Simulation summary

Formula & Space group & Case & Functional & Remark & Result & measured \\
\hline
tetragonal BaSO4 & I4_1/amd & - & HSEsol & - & calculated bandgap energy 7.23 eV & - \\
CuAu-ordered CuInS2 & P-4m2 & +3% biaxial strain in the (110) plane & BEEF-vdW & - & calculated bandgap energy 0.00 eV & unstrained CuInS2 (chalcopyrite, I-42d): band gap = 1.5 eV \\
hexagonal RbSrCO3F & P-6m2 & +2% biaxial strain in the (10-10) plane, other dimensions held & r²SCAN+D3(BJ)-ATM & - & ΔE vs. the undeformed cell 4.708 meV/atom; mean in-plane normal stress in the tension-positive convention 2.164 GPa & - \\
Nb4C2SnS & P-6m2 & - & GGA-PBEsol & - & intrinsic resistivity at 300 K 20.3 μΩ cm & - \\
SmNi2P2 & Fmmm & - & MS0 & doubtful: the run may have ended in a false, metastable or unconverged electronic or spin state & largest single-site spin moment (m_max) 2.677 Bohr magnetons & - \\
fluorite-type SiO2 & - & - & r²SCAN & - & structural energy difference relative to the P41212 form 1337 meV/atom & - \\
trigonal ZnCd5Te6 & P31m & - & r²SCAN & - & volume 34.1 A^3/atom & - \\
hexagonal YZrB4 & P6/mmm & 2 + 2 superlattice & GGA-PBEsol & - & volume 10.9 A^3/atom & - \\